DFT results

AgNCO (space group Cmcm)
functional: HLE17
theoretical minimum vertical band gap: 3.240 eV

In3Ga5P2As6 (space group R3m), +1.6% biaxial strain in the (0001) plane, other dimensions held
functional: r2SCAN
theoretical minimum vertical band gap: 0.183 eV

TaVPd2Al2 (space group P-4m2)
functional: HSE06
theoretical minimum vertical band gap: 0.176 eV

AgYSe<sub>2</sub> (space group P2/m), constrained to the YAgS<sub>2</sub> lattice
functional: HSE06
theoretical minimum vertical band gap: 2.484 eV